Relaxed structures from a DFT study of Y on Hf's site in HfZrO4 (P21)

They can include metastable forms and reference structures, such as a clean host or a free molecule. Learned potentials proposed many of the starting structures, and made any amorphous part.

A periodic cell (Hf15O64YZr16, charge +1), relaxed in r2SCAN with forces of up to 0.43 eV/Å left:
96
Lattice="-0.0046 0 10.5321 10.0993 0 5.2652 -0.0023 10.1551 5.266" pbc="T T T"
O 2.224 0.796 1.926
Zr 1.173 2.557 2.454
Zr 3.859 0.01 2.802
O 2.869 3.274 3.369
O 0.177 1.246 3.823
O 5.217 1.273 3.839
O 0.2 6.317 3.85
O 0.188 3.783 4.071
O 7.894 0.734 4.564
O 2.855 5.799 4.569
O 2.825 0.767 4.672
Hf 3.863 2.557 5.099
Hf 1.169 5.061 5.417
O 2.197 3.254 6.021
O 7.228 3.261 5.967
O 2.237 8.235 6.019
O 4.833 1.236 6.451
O 0.05 1.264 6.458
O 9.781 1.325 6.537
O 4.851 6.338 6.461
O 4.853 3.797 6.668
O 7.123 0.643 7.213
O 2.116 5.724 7.202
O 7.209 5.774 7.177
Zr 6.239 2.546 7.718
Zr 1.173 7.588 7.706
Zr 6.225 7.618 7.729
Zr 1.125 2.701 7.807
Zr 8.881 0.002 8.02
O 2.349 0.897 8.033
Zr 3.858 5.105 8.054
Zr 8.92 5.073 8.053
O 7.953 3.211 8.609
O 7.896 8.353 8.603
O 2.865 3.368 8.684
O 2.823 8.386 8.669
O 0.061 1.362 9.069
O 0.166 6.353 9.138
O 5.222 6.361 9.126
O 5.266 1.279 9.153
O 5.263 3.834 9.304
O 0.171 3.858 9.335
O 0.156 8.861 9.277
O 5.22 8.885 9.328
O 2.767 0.877 9.487
O 7.897 5.814 9.805
O 2.827 5.889 9.822
O 7.948 0.697 9.856
Hf 8.927 7.595 10.33
Hf 8.94 2.51 10.363
Hf 3.931 2.646 10.361
Hf 3.872 7.622 10.36
Hf 1.1 10.081 10.534
Hf 6.243 0.015 10.721
Hf 1.177 5.108 10.705
Hf 6.234 5.083 10.675
Hf 6.242 10.135 10.653
O 2.213 3.302 11.233
O 7.237 3.254 11.199
O 7.262 8.326 11.204
O 2.271 8.518 11.324
O 4.819 1.269 11.681
O 4.853 6.325 11.713
O 9.893 6.321 11.711
O 4.866 3.816 11.915
O 9.856 3.81 11.92
O 4.943 8.812 11.899
O 9.854 8.823 11.942
O 7.239 0.752 12.431
O 7.204 5.745 12.429
O 2.171 5.831 12.435
Zr 6.233 2.564 12.992
Zr 6.29 7.546 12.979
Zr 1.182 7.645 12.995
Zr 8.924 0.001 13.301
Zr 3.855 5.087 13.328
Zr 8.908 5.103 13.334
Zr 4.139 10.026 13.285
O 7.91 3.277 13.878
O 2.92 8.341 13.9
O 7.933 8.284 13.87
O 5.23 6.336 14.385
O 0.137 8.834 14.482
O 5.237 3.81 14.584
O 5.294 8.879 14.603
O 7.874 5.816 15.092
Hf 8.905 2.548 15.627
Hf 3.875 7.588 15.627
Hf 8.891 7.603 15.626
Hf 6.204 5.065 15.962
Y 1.091 10.129 15.966
O 7.234 8.361 16.502
O 9.911 6.373 16.999
O 9.908 8.899 17.132
O 9.925 3.842 17.18
O 4.858 8.9 17.208

A periodic cell (Hf15O64YZr16, charge +1), relaxed in r2SCAN with forces of up to 0.45 eV/Å left:
96
Lattice="-0.0046 0 10.5321 10.0993 0 5.2652 -0.0023 10.1551 5.266" pbc="T T T"
O 2.247 0.805 1.886
Zr 1.181 2.561 2.482
Zr 3.866 0.037 2.813
O 2.9 3.295 3.339
O 5.246 1.295 3.821
O 0.203 1.275 3.894
O 0.17 6.325 3.857
O 0.198 3.817 4.081
O 2.861 0.767 4.576
O 7.94 0.76 4.574
O 2.858 5.848 4.562
Hf 3.882 2.585 5.064
Hf 1.179 0.02 5.433
Hf 1.182 5.103 5.443
O 2.215 3.29 5.962
O 7.272 3.301 5.987
O 2.147 8.048 6.038
O 4.916 1.314 6.378
O 4.827 6.362 6.488
O 9.78 1.353 6.591
O 4.876 3.815 6.678
O 2.2 0.742 7.226
O 7.128 0.66 7.224
O 7.195 5.805 7.2
O 2.097 5.652 7.273
Zr 1.195 2.593 7.727
Zr 6.264 2.557 7.722
Zr 6.224 7.646 7.744
Zr 4.008 0.071 7.837
Zr 1.162 7.589 7.76
Zr 8.907 0.034 8.082
Zr 3.863 5.079 8.061
Zr 8.9 5.069 8.064
O 7.961 3.241 8.604
O 2.861 8.358 8.645
O 7.889 8.37 8.613
O 2.929 3.167 8.67
O 0.178 1.327 9.102
O 5.05 1.336 9.131
O 5.217 6.381 9.137
O 0.169 6.349 9.171
O 0.213 3.839 9.334
O 5.307 3.878 9.33
O 0.193 8.91 9.339
O 5.232 8.909 9.311
O 7.853 0.785 9.817
O 2.868 5.804 9.849
O 7.898 5.834 9.821
Hf 3.866 7.624 10.345
Hf 8.938 2.559 10.379
Hf 4.005 2.739 10.435
Hf 8.916 7.603 10.354
Hf 6.272 10.15 10.639
Hf 6.203 0.009 10.675
Hf 1.177 5.094 10.709
Hf 6.248 5.15 10.722
O 2.224 3.289 11.225
O 7.25 3.31 11.227
O 7.236 8.341 11.21
O 2.213 8.386 11.311
O 4.835 1.311 11.674
O 9.928 1.28 11.732
O 9.879 6.33 11.74
O 4.849 6.387 11.754
O 9.906 3.809 11.931
O 4.889 3.871 11.94
O 4.879 8.89 11.862
O 9.836 8.845 11.965
O 7.195 0.727 12.439
O 7.205 5.792 12.475
O 2.159 5.862 12.46
Zr 1.021 7.62 12.941
Zr 6.264 2.572 12.998
Zr 6.253 7.642 13.002
Zr 8.914 0.042 13.315
Zr 8.924 5.091 13.333
Zr 3.853 5.137 13.36
O 7.95 3.251 13.884
O 7.962 8.315 13.872
O 2.859 8.484 13.936
O 5.215 6.395 14.422
O 0.124 8.824 14.482
O 5.329 8.918 14.495
O 5.258 3.845 14.593
O 2.961 9.662 14.862
O 7.887 5.82 15.102
Hf 8.954 2.57 15.637
Hf 8.886 7.639 15.605
Hf 3.907 7.654 15.692
Hf 6.22 5.098 15.978
Y 1.065 10.1 16.013
O 7.2 8.366 16.482
O 9.875 6.378 17.01
O 9.854 8.909 17.145
O 9.958 3.857 17.201
O 4.832 8.918 17.179

A periodic cell (Hf31O128YZr32, charge +1), relaxed in r2SCAN with forces of up to 0.11 eV/Å left:
192
Lattice="10.1016 -10.1551 -0.0009 -10.1016 -10.1551 0.0009 -10.097 0 -10.5312" pbc="T T T"
Hf -13.979 -15.24 -10.362
Hf -8.906 -15.202 -10.362
Y -19.1 -10.182 -10.364
Hf -3.883 -10.155 -10.357
Hf -13.955 -10.135 -10.352
Hf -8.917 -10.143 -10.366
Hf -8.923 -5.085 -10.366
Hf -13.957 -5.038 -10.359
O -7.877 -17.007 -9.842
O -2.876 -11.981 -9.847
O -12.933 -11.926 -9.825
O -7.894 -11.941 -9.824
O -12.947 -6.866 -9.837
O -7.9 -6.899 -9.834
O -2.865 -6.877 -9.824
O -7.871 -1.933 -9.79
O -15.372 -8.864 -9.394
O -10.288 -13.946 -9.342
O -5.24 -13.944 -9.332
O -10.296 -8.885 -9.349
O -5.256 -8.877 -9.33
O -10.299 -3.833 -9.342
O -5.24 -3.815 -9.332
O -5.229 -16.472 -9.151
O -0.299 -8.823 -9.239
O -10.26 -16.468 -9.143
O -0.246 -11.484 -9.107
O -15.33 -11.412 -9.146
O -10.278 -11.418 -9.142
O -5.248 -11.409 -9.105
O -10.283 -6.358 -9.132
O -5.236 -6.348 -9.124
O -7.856 -19.504 -8.635
O -12.987 -14.519 -8.619
O -7.932 -14.505 -8.616
O -2.887 -14.529 -8.607
O -7.946 -9.454 -8.578
O -2.931 -9.479 -8.584
O -13.015 -9.426 -8.608
O -7.958 -4.433 -8.588
Zr -8.914 -17.751 -8.073
Zr -13.98 -12.688 -8.073
Zr -8.917 -12.691 -8.089
Zr -3.86 -12.676 -8.066
Zr -13.966 -7.585 -8.074
Zr -8.912 -7.604 -8.074
Zr -3.871 -7.617 -8.057
Zr -8.913 -2.559 -8.072
Zr -11.314 -10.155 -7.78
Zr -11.284 -15.229 -7.748
Zr -6.236 -15.21 -7.731
Zr -16.335 -10.142 -7.74
Zr -6.23 -10.139 -7.72
Zr -1.176 -10.138 -7.738
Zr -11.278 -5.082 -7.736
Zr -6.232 -5.082 -7.727
O -7.211 -17.023 -7.176
O -12.273 -11.99 -7.2
O -2.175 -11.977 -7.175
O -12.248 -6.931 -7.181
O -7.207 -6.926 -7.162
O -2.152 -6.911 -7.197
O -7.212 -1.815 -7.182
O -7.251 -11.942 -7.137
O -9.927 -13.964 -6.682
O -4.874 -13.954 -6.675
O -14.956 -8.877 -6.692
O -9.942 -8.909 -6.723
O -4.887 -8.885 -6.654
O 0.214 -8.883 -6.654
O -9.915 -3.829 -6.67
O -4.871 -3.806 -6.673
O -9.901 -16.491 -6.473
O -4.85 -16.496 -6.489
O -9.936 -11.455 -6.521
O -14.947 -11.419 -6.471
O -4.868 -11.423 -6.459
O 0.203 -11.423 -6.477
O -9.896 -6.371 -6.454
O -4.851 -6.346 -6.461
O -2.197 -14.498 -5.979
O -7.268 -14.444 -5.977
O -12.263 -9.443 -5.952
O -2.184 -9.398 -5.971
O 2.864 -9.406 -5.967
O -7.253 -4.335 -5.961
O -2.205 -4.346 -5.968
O -7.279 -9.388 -5.844
Hf -1.149 -12.696 -5.456
Hf -6.224 -17.772 -5.443
Hf -11.314 -12.718 -5.448
Hf -6.215 -12.699 -5.434
Hf -11.258 -7.64 -5.432
Hf -6.227 -7.599 -5.413
Hf -1.152 -7.603 -5.448
Hf -6.222 -2.527 -5.446
Hf -9 -10.23 -5.254
Hf -3.869 -15.252 -5.124
Hf -8.928 -15.226 -5.105
Hf -13.978 -10.152 -5.109
Hf -3.827 -10.168 -5.13
Hf 1.178 -10.149 -5.106
Hf -8.928 -5.072 -5.099
Hf -3.881 -5.077 -5.098
O -2.842 -17.052 -4.589
O -2.804 -11.962 -4.572
O 2.211 -11.947 -4.567
O -2.843 -6.885 -4.572
O 2.217 -6.852 -4.565
O -2.857 -1.797 -4.573
O -7.817 -11.786 -4.475
O -7.892 -6.876 -4.502
O -5.231 -13.986 -4.087
O -0.191 -13.95 -4.068
O -10.041 -8.88 -4.08
O -5.247 -8.925 -4.069
O -0.199 -8.873 -4.066
O 4.873 -8.882 -4.079
O -5.249 -3.802 -4.074
O -0.181 -3.788 -4.073
O -5.22 -16.508 -3.874
O -0.226 -16.479 -3.867
O -5.131 -11.5 -3.892
O -10.285 -11.41 -3.928
O -0.166 -11.409 -3.869
O 4.875 -11.411 -3.87
O -5.227 -6.353 -3.855
O -0.171 -6.332 -3.873
O -2.842 -19.566 -3.378
O -2.884 -14.556 -3.369
O -7.923 -14.478 -3.367
O 2.161 -9.436 -3.354
O -2.888 -4.37 -3.351
O 2.143 -14.521 -3.344
O -2.91 -9.475 -3.34
Zr -3.859 -17.752 -2.804
Zr -3.781 -12.764 -2.808
Zr -8.918 -12.669 -2.798
Zr 1.189 -12.668 -2.803
Zr -3.839 -7.601 -2.814
Zr 1.188 -7.605 -2.803
Zr -3.877 -2.523 -2.802
Zr -8.974 -7.447 -2.719
Zr -6.232 -15.232 -2.486
Zr -5.958 -10.286 -2.516
Zr -11.288 -10.155 -2.481
Zr -1.164 -10.138 -2.476
Zr 3.87 -10.137 -2.475
O -7.763 -9.266 -2.505
Zr -1.172 -5.066 -2.479
Zr -6.232 -5.025 -2.475
Zr -1.187 -15.191 -2.45
O -2.179 -17.019 -1.909
O -7.182 -11.962 -1.895
O -2.12 -11.999 -1.937
O 2.897 -11.976 -1.928
O -2.144 -6.916 -1.936
O 2.894 -6.909 -1.932
O -7.228 -6.771 -1.867
O -2.196 -1.818 -1.927
O -10.049 -8.787 -1.459
O -4.867 -13.972 -1.418
O 0.186 -13.937 -1.398
O -4.842 -8.873 -1.395
O 0.189 -8.875 -1.41
O 5.237 -8.876 -1.415
O -4.859 -3.784 -1.399
O 0.196 -3.822 -1.413
O -9.969 -11.479 -1.307
O -4.859 -16.496 -1.204
O 0.177 -16.447 -1.193
O -4.795 -11.433 -1.206
O 0.207 -11.401 -1.202
O 5.235 -11.404 -1.199
O -4.822 -6.309 -1.216
O 0.198 -6.346 -1.204
O -7.338 -9.268 -1.066
O -2.221 -14.458 -0.711
O 2.86 -14.446 -0.699
O -2.188 -9.417 -0.703
O 2.854 -9.411 -0.7
O 7.885 -9.426 -0.691
O 2.861 -4.363 -0.707
O -2.191 -4.34 -0.713
Hf -1.201 -17.768 -0.157
Hf -6.226 -12.734 -0.171
Hf -1.163 -12.672 -0.167
Hf 3.882 -12.67 -0.168
Hf -1.166 -7.61 -0.176
Hf 3.883 -7.613 -0.176
Hf -6.164 -7.49 -0.183
Hf -1.188 -2.555 -0.181

A periodic cell (Hf15O64YZr16, charge +1), relaxed in HSE06 with forces of up to 0.36 eV/Å left:
96
Lattice="-0.0046 0 10.5321 10.0993 0 5.2652 -0.0023 10.1551 5.266" pbc="T T T"
O 2.242 0.804 1.916
Zr 1.177 2.545 2.452
Zr 3.857 0.007 2.803
O 2.852 3.29 3.371
O 0.177 1.242 3.812
O 5.212 1.271 3.826
O 0.198 6.317 3.835
O 0.181 3.78 4.064
O 7.898 0.728 4.556
O 2.865 5.795 4.559
O 2.832 0.763 4.664
Hf 3.859 2.552 5.101
Hf 1.174 5.058 5.417
O 2.19 3.248 6.038
O 7.218 3.255 5.977
O 2.222 8.243 6.023
O 4.836 1.227 6.466
O 0.058 1.263 6.461
O 9.802 1.314 6.538
O 4.859 6.336 6.469
O 4.857 3.794 6.682
O 7.147 0.665 7.209
O 2.136 5.746 7.198
O 7.229 5.79 7.176
Zr 6.239 2.539 7.72
Zr 1.171 7.586 7.701
Zr 6.224 7.614 7.729
Zr 1.121 2.696 7.81
O 2.357 0.898 8.051
Zr 3.856 5.099 8.054
Zr 8.922 5.068 8.052
O 7.936 3.226 8.607
O 7.88 8.367 8.6
O 2.847 3.388 8.684
O 2.802 8.405 8.668
O 5.261 1.275 9.142
O 0.057 1.357 9.063
O 0.159 6.348 9.12
O 5.217 6.358 9.111
O 0.163 3.85 9.325
O 5.251 3.831 9.303
O 0.146 8.858 9.271
O 5.208 8.883 9.324
O 2.761 0.876 9.46
O 7.959 0.694 9.845
O 7.908 5.811 9.795
O 2.833 5.89 9.812
Hf 8.925 7.593 10.328
Hf 8.939 2.508 10.362
Hf 3.929 2.644 10.361
Hf 3.865 7.619 10.361
Hf 1.099 10.078 10.534
Hf 6.25 0.012 10.724
Hf 1.181 5.103 10.706
Hf 6.239 5.082 10.676
Hf 6.243 10.128 10.656
O 2.209 3.301 11.24
O 7.232 3.254 11.211
O 7.255 8.321 11.212
O 2.263 8.522 11.338
O 4.833 1.268 11.686
O 4.865 6.324 11.717
O 9.905 6.321 11.716
O 4.867 3.811 11.925
O 9.864 3.809 11.938
O 4.946 8.812 11.921
O 9.863 8.83 11.944
O 7.261 0.767 12.43
O 7.222 5.767 12.428
O 2.193 5.853 12.432
Zr 6.233 2.557 12.992
Zr 6.289 7.542 12.979
Zr 1.181 7.646 12.995
Zr 3.857 5.084 13.328
Zr 8.907 5.097 13.333
Zr 4.138 10.02 13.294
Zr 8.882 10.152 13.282
O 7.893 3.289 13.878
O 7.915 8.301 13.867
O 2.901 8.36 13.91
O 5.225 6.337 14.372
O 0.132 8.837 14.477
O 5.227 3.808 14.577
O 5.281 8.88 14.598
O 7.88 5.813 15.081
Hf 8.902 2.537 15.629
Hf 3.866 7.584 15.63
Hf 8.885 7.598 15.624
Hf 6.208 5.061 15.964
Y 1.099 10.123 15.964
O 7.223 8.354 16.51
O 9.922 6.371 17.003
O 9.905 8.897 17.142
O 9.931 3.837 17.195
O 4.86 8.9 17.222
Zr 8.927 10.151 18.572

A periodic cell (Hf15O64YZr16, charge +1), relaxed in DD-RSH-CAM with forces of up to 0.16 eV/Å left:
96
Lattice="-0.0046 0 10.5321 10.0993 0 5.2652 -0.0023 10.1551 5.266" pbc="T T T"
O 2.268 0.832 1.899
Zr 1.181 2.536 2.457
O 2.829 3.313 3.389
O 0.166 1.229 3.793
O 5.195 1.264 3.81
O 0.182 6.303 3.811
O 0.164 3.769 4.082
O 7.875 0.748 4.537
O 2.846 5.811 4.542
O 2.813 0.785 4.645
Hf 3.856 2.542 5.102
Hf 1.18 5.044 5.414
O 7.239 3.274 5.992
O 2.207 3.263 6.056
O 2.248 8.256 6.051
O 0.072 1.264 6.442
O 4.876 6.325 6.449
O 4.846 1.214 6.452
O 9.817 1.31 6.526
O 4.873 3.782 6.699
O 7.172 0.695 7.188
O 2.16 5.769 7.18
O 7.252 5.813 7.156
Zr 6.246 2.527 7.724
Zr 1.177 7.574 7.708
Zr 6.228 7.599 7.734
Zr 1.121 2.688 7.82
Zr 3.852 5.088 8.049
Zr 8.917 5.054 8.045
O 2.381 0.927 8.068
Zr 3.852 10.148 8.065
O 7.918 3.247 8.621
O 7.856 8.388 8.615
O 2.827 3.413 8.705
O 2.775 8.435 8.691
O 0.042 1.342 9.042
O 5.252 1.266 9.122
O 0.139 6.333 9.095
O 5.2 6.35 9.088
O 0.154 3.834 9.337
O 5.236 3.823 9.32
O 0.127 8.844 9.282
O 5.188 8.876 9.348
O 2.751 0.902 9.462
O 7.941 0.712 9.824
O 7.889 5.827 9.774
O 2.809 5.913 9.793
Hf 8.919 7.579 10.33
Hf 8.933 2.495 10.367
Hf 3.927 2.635 10.372
Hf 3.857 7.607 10.367
Hf 1.102 10.067 10.523
Hf 6.256 0 10.721
Hf 1.188 5.09 10.703
Hf 6.247 5.069 10.672
Hf 6.247 10.115 10.659
O 7.25 3.274 11.229
O 7.272 8.341 11.228
O 2.232 3.33 11.267
O 2.282 8.544 11.358
O 4.86 1.265 11.674
O 4.882 6.314 11.696
O 9.923 6.314 11.694
O 4.88 3.801 11.943
O 4.964 8.799 11.944
O 9.879 3.804 11.955
O 9.876 8.816 11.962
O 7.282 0.787 12.412
O 7.247 5.79 12.407
O 2.217 5.883 12.415
Zr 6.236 2.544 12.998
Zr 6.295 7.527 12.984
Zr 1.177 7.636 12.996
Zr 3.85 5.071 13.322
Zr 8.902 5.082 13.325
Zr 4.126 10.006 13.298
Zr 8.881 10.142 13.275
O 7.877 3.307 13.889
O 7.891 8.329 13.879
O 2.874 8.384 13.931
O 5.207 6.329 14.347
O 0.113 8.821 14.483
O 5.213 3.803 14.592
O 5.255 8.876 14.619
O 7.856 5.834 15.055
Hf 8.895 2.518 15.629
Hf 3.86 7.57 15.632
Hf 8.878 7.585 15.623
Hf 6.214 5.047 15.96
Y 1.109 10.103 15.961
O 7.241 8.369 16.524
O 9.939 6.365 16.98
O 9.949 3.831 17.214
O 4.88 8.891 17.25
O 9.919 8.893 17.155
Zr 8.915 10.134 18.568
